DFT results

compound	symmetry	case	theory	result
AsBi5Y6	C2/m	-	DFT (r2SCAN)	energy of formation -1.24 eV per atom
In3Ga2Te5	I4/mmm	(110) surface, 12.1 Å film	hybrid DFT (HSE06)	work function 4.53 eV